Calculated properties

According to ωB97M-V//ωB97X-D3(BJ), the gas-phase dissociation InF2I⁺ → InFI + F⁺ (remark: not checked against measurements) has a dissociation energy at 0 K of 11.75 eV.
According to ωB97M-V//ωB97X-D3(BJ), anion dissociation (PtBr₄⁻ → PtBr₃ + Br⁻, gas phase) (remark: not checked against measurements) has a dissociation energy at 0 K of 3.03 eV.
At the ωB97M-V//ωB97X-D3(BJ) level, the gas-phase dissociation GeMeF2⁺ → GeF2⁺ + CH3 (remark: not checked against measurements) shows a dissociation energy at 0 K of 4.23 eV.
At the ωB97M-V//ωB97X-D3(BJ) level, the gas-phase dissociation ZnMe(NC4H8)⁺ → ZnMe + NC4H8⁺ (rearranged) (ligand: pyrrolidino) (remark: not checked against measurements) shows a dissociation energy at 0 K of 1.06 eV.
According to ωB97M-V//ωB97X-D3(BJ), formation of the I⁺ fragment ion from gaseous GaClI₂⁺ by neutral loss of GaClI (remark: not checked against measurements) has a dissociation energy at 0 K of 3.44 eV.
According to ωB97M-V//ωB97X-D3(BJ), the unimolecular decomposition of the free BH(NH₂) cation to H + B(NH₂)⁺ (remark: not checked against measurements) has a dissociation energy at 0 K of 5.11 eV.
At the ωB97M-V//ωB97X-D3(BJ) level, the gas-phase dissociation AlMe2(Me-amd)⁺ → AlMe(Me-amd)⁺ + CH3 (Me-amd: N,N'-dimethylacetamidinato) (remark: not checked against measurements) shows a dissociation energy at 0 K of 0.83 eV.
According to ωB97M-V//ωB97X-D3(BJ), the gas-phase dissociation SnMe(NH2)3⁻ → SnMe(NH2)2⁻ + NH2 (remark: not checked against measurements; the ion is at best metastable) has a dissociation energy at 0 K of 1.17 eV.
At the ωB97M-V//ωB97X-D3(BJ) level, the gas-phase dissociation GeMeI⁺ → GeMe + I⁺ (remark: not checked against measurements) shows a dissociation energy at 0 K of 4.66 eV.
According to ωB97M-V//ωB97X-D3(BJ), the gas-phase dissociation GeMe3(StBu)⁻ → GeMe2(StBu) + CH3⁻ (remark: not checked against measurements; the ion is at best metastable) has a dissociation energy at 0 K of 2.64 eV.
According to ωB97M-V//ωB97X-D3(BJ), the gas-phase dissociation CF3COF⁺ → CF3CO + F⁺ (parent molecule: trifluoroacetyl fluoride) (remark: not checked against measurements) has a dissociation energy at 0 K of 10.34 eV.
At the ωB97M-V//ωB97X-D3(BJ) level, the gas-phase dissociation AlH2(iBu)⁺ → AlH(iBu)⁺ + H (remark: not checked against measurements) shows a dissociation energy at 0 K of 0.99 eV.
According to ωB97M-V//ωB97X-D3(BJ), the gas-phase dissociation PCl⁻ → P⁻ + Cl (remark: not checked against measurements) has a dissociation energy at 0 K of 3.83 eV.
According to ωB97M-V//ωB97X-D3(BJ), the gas-phase dissociation PhCN⁺ → C7H4N (SMILES N#Cc1[c]cccc1) + H⁺ (parent molecule: benzonitrile) (remark: not checked against measurements) has a dissociation energy at 0 K of 8.78 eV.
At the ωB97M-V//ωB97X-D3(BJ) level, the gas-phase dissociation FeCpH(CO)⁺ (rearranged) → FeCpH⁺ (rearranged) + CO (remark: not checked against measurements) shows a dissociation energy at 0 K of 1.43 eV.
At the ωB97M-V//ωB97X-D3(BJ) level, the gas-phase dissociation SiCl2(NMe2)2⁺ → SiCl2(NMe2) + NMe2⁺ (remark: not checked against measurements; a ground state's spin is unsure; the ion is taken intact, though it has a lower isomer) shows a dissociation energy at 0 K of 4.98 eV.
According to ωB97M-V//ωB97X-D3(BJ), the gas-phase dissociation EtCpH⁺ → C6H7⁺ (SMILES [CH2]C1=CC=CC1) + CH3 (parent molecule: 1-ethylcyclopentadiene) (remark: not checked against measurements) has a dissociation energy at 0 K of 2.09 eV.
According to ωB97M-V//ωB97X-D3(BJ), the gas-phase dissociation TeH(OSiMe3)⁺ → Te(OSiMe3) + H⁺ (remark: not checked against measurements) has a dissociation energy at 0 K of 8.01 eV.
According to ωB97M-V//ωB97X-D3(BJ), the gas-phase dissociation GaMe2(tBu)⁻ → GaMe(tBu) + CH3⁻ (remark: not checked against measurements; the ion is at best metastable) has a dissociation energy at 0 K of 3.14 eV.
According to ωB97M-V//ωB97X-D3(BJ), the gas-phase dissociation TiCl3(acac)⁻ → TiCl3 + acac⁻ (acac: acetylacetonato) (remark: not checked against measurements; far from the other functionals) has a dissociation energy at 0 K of 3.43 eV.
At the ωB97M-V//ωB97X-D3(BJ) level, the gas-phase dissociation Rh(NMe2)2⁺ → Rh(NMe2)⁺ + NMe2 (remark: not checked against measurements; a ground state's spin is unsure; spin-contaminated) shows a dissociation energy at 0 K of 2.47 eV.
At the ωB97M-V//ωB97X-D3(BJ) level, the unimolecular decomposition of the free TeOCl₂ cation to O + TeCl₂⁺ (remark: not checked against measurements) shows a dissociation energy at 0 K of 2.15 eV.
According to ωB97M-V//ωB97X-D3(BJ), the gas-phase dissociation i-C3F7OCH3⁺ → i-C3F7⁺ + OCH3 (parent molecule: heptafluoroisopropyl methyl ether) (remark: not checked against measurements) has a dissociation energy at 0 K of 2.96 eV.
According to ωB97M-V//ωB97X-D3(BJ), the gas-phase dissociation CF2=CFCH=CH2⁺ → CF2CFCHCH⁺ (rearranged) + H (parent molecule: 1,1,2-trifluoro-1,3-butadiene) (remark: not checked against measurements) has a dissociation energy at 0 K of 3.12 eV.
At the ωB97M-V//ωB97X-D3(BJ) level, the gas-phase dissociation GeF2(OH)2⁻ → GeF2(OH) + OH⁻ (remark: not checked against measurements) shows a dissociation energy at 0 K of 3.44 eV.
At the ωB97M-V//ωB97X-D3(BJ) level, formation of the Br⁺ fragment ion from gaseous WClBr₂⁺ by neutral loss of WClBr (remark: not checked against measurements; a ground state's spin is unsure) shows a dissociation energy at 0 K of 7.29 eV.
According to ωB97M-V//ωB97X-D3(BJ), the gas-phase dissociation Te(vinyl)Cl⁺ → Te(vinyl)⁺ + Cl (remark: not checked against measurements) has a dissociation energy at 0 K of 2.64 eV.
At the ωB97M-V//ωB97X-D3(BJ) level, the gas-phase dissociation Ru(allyl)Cl(CO)3⁻ (rearranged) → Ru(allyl)Cl(CO)2⁻ + CO (remark: not checked against measurements) shows a dissociation energy at 0 K of 0.55 eV.
According to ωB97M-V//ωB97X-D3(BJ), the gas-phase dissociation ZnEt(NCO)⁻ → ZnEt⁻ + NCO (remark: not checked against measurements) has a dissociation energy at 0 K of 4.04 eV.
At the ωB97M-V//ωB97X-D3(BJ) level, formation of the Cl⁺ fragment ion from gaseous TiOCl₂⁺ by neutral loss of TiOCl (remark: not checked against measurements) shows a dissociation energy at 0 K of 6.28 eV.
According to ωB97M-V//ωB97X-D3(BJ), the gas-phase dissociation ZrF(OH)⁺ → Zr(OH) + F⁺ (remark: not checked against measurements) has a dissociation energy at 0 K of 17.42 eV.
At the ωB97M-V//ωB97X-D3(BJ) level, anion dissociation (ScCl₂(SH)⁻ → ScCl(SH) + Cl⁻, gas phase) (remark: not checked against measurements) shows a dissociation energy at 0 K of 3.31 eV.